Q: What does DFT-r2SCAN give for an O vacancy with added 2 H near the interface of amorphous HfO2 on amorphous SiO2 (5.5 Å into the amorphous SiO2 from interface 1) (remark: one site in one model; the passivant doesn't stay bonded at the defect; its depth differs with its charge; the same calculation in HSE06 missed its lab check)?
A: The ε(+2/0) − E_VBM, a-HfO2 is 1.97 eV.